Simulation summary

Within PBEsol, a (110)-oriented slab of FePd2Zn (thickness of about 8 Å, with substitution of the outermost Zn by Ga) is found to have a maximum site-projected spin moment of 3.147 μ_B.
the (10-10) AgCuF6 surface (space group R-3) (6.1 Å slab) was studied in optPBE-vdW, where its maximum site-projected spin moment equals 0.756 μ_B.
Within LDA, MgVO3 (space group Cmcm) is found to have a maximum site-projected spin moment of 1.108 μ_B.
FeB2O4 (space group C2/c) was studied in r2SCAN+rVV10 (remark: not the ground state), where its maximum site-projected spin moment equals 3.611 μ_B.
cryolite-type Na3NiF6 was studied in BEEF-vdW, where its maximum site-projected spin moment equals 0.772 μ_B.
CuZn2P2O8 (space group P-1) was studied in vdW-DF-C09, where its maximum site-projected spin moment equals 0.573 μ_B.
the (100) Cs2RhF4Cl2 surface (space group I4/mmm) (6.9 Å slab) was studied in HSE06, where its maximum site-projected spin moment equals 0.689 μ_B.
A niobium-for-silicon substitution in α-quartz SiO2 (site fraction 1/9) was studied in TASK (remark: doubtful: differences from other cells or methods may come from unequal k-meshes, smearings or other settings), where its maximum site-projected spin moment equals 0.757 μ_B.
Within mTASK, a rhenium-for-tin substitution in Sr2PbO4-type Cd2SnO4 (site fraction 1/4) (remark: doubtful: differences from other cells or methods may come from unequal k-meshes, smearings or other settings) is found to have a maximum site-projected spin moment of 2.787 μ_B.
the (001) Ca2FeN2 surface (space group C2/m) (22.5 Å slab) was studied in HSE06 (remark: not the ground state), where its maximum site-projected spin moment equals 2.693 μ_B.
the (100) NiSb2O6 surface (space group P4_2/mnm) (4.7 Å slab) was studied in HSE06, where its maximum site-projected spin moment equals 1.746 μ_B.
Ni2P2O7 (space group C2/m) was studied in sX-LDA (remark: not the ground state), where its maximum site-projected spin moment equals 1.850 μ_B.
Within PBEsol, MnPdAu4Ni6 (space group Pmm2) is found to have a maximum site-projected spin moment of 3.350 μ_B.
the (001) Ba2NiN2 surface (space group I4/mmm) (18.9 Å slab) was studied in HSE06, where its maximum site-projected spin moment equals 1.269 μ_B.
Within r2SCAN, the (11-20) Na3SmBr6 surface (space group R-3) (3.7 Å slab) is found to have a maximum site-projected spin moment of 5.190 μ_B.
the (001) IrCo8 surface (space group I4/mmm) (3.5 Å slab) was studied in HSEsol, where its maximum site-projected spin moment equals 2.054 μ_B.
Within PBEsol, orthorhombic perovskite ScVO3 is found to have a maximum site-projected spin moment of 1.506 μ_B.
Within r2SCAN, a neutral titanium monovacancy in TiPbO4 (space group I4_1md) (supercell size: 24 atoms) is found to have a maximum site-projected spin moment of 0.562 μ_B.
Nb substituting for Si in β-Si3N4 (space group P63/m) (16.7% Nb) was studied in AM05 (remark: doubtful: differences from other cells or methods may come from unequal k-meshes, smearings or other settings), where its maximum site-projected spin moment equals 0.185 μ_B.
Within HSEsol, the (100) surface of Li2TlMnBr6 (space group P-1) (5.2 Å film) is found to have a maximum site-projected spin moment of 4.048 μ_B.
Ag2MnSnS4 (space group I-42m) was studied in r2SCAN, where its maximum site-projected spin moment equals 4.348 μ_B.
the (010) Rb2NaMnO4 surface (space group P2_1/m) (11.9 Å slab) was studied in HSE06, where its maximum site-projected spin moment equals 1.637 μ_B.
Within r2SCAN, NiTiO3 (space group R3c) (remark: not the ground state) is found to have a maximum site-projected spin moment of 1.652 μ_B. As measured, NiTiO3 (R-3) has an ordered moment of 2.3 μB (for Ni, neutron diffraction).
Lu2MnSe4 (space group I41/amd) was studied in optPBE-vdW, where its maximum site-projected spin moment equals 4.216 μ_B.
CdCl2-type CoCl2 (space group R-3m) was studied in r2SCAN, where its maximum site-projected spin moment equals 2.559 μ_B. When it is measured, the ordered moment is 3 μB (rhombohedral, for Co, neutron diffraction).
V3S5 (space group P1) was studied in r2SCAN (remark: doubtful), where its maximum site-projected spin moment equals 2.019 μ_B.
MoVS2Se2 (space group P-6m2) was studied in HSEsol, where its maximum site-projected spin moment equals 1.226 μ_B.
VPt3SSe7 (space group Pm) was studied in HSE06+D3(BJ), where its maximum site-projected spin moment equals 1.791 μ_B.
Within LDA+U, the (101) surface of MnFe2F8 (space group I-42m) (4.3 Å film) (remark: not the ground state) is found to have a maximum site-projected spin moment of 4.569 μ_B.
RbEuO2 (space group R-3m) was studied in HSE06, where its maximum site-projected spin moment equals 5.987 μ_B.
K2InTiCl6 (space group R-3) was studied in HSE06, where its maximum site-projected spin moment equals 0.882 μ_B.
Gd2V2O7 (space group P-1) was studied in r2SCAN (remark: not the ground state), where its maximum site-projected spin moment equals 6.766 μ_B.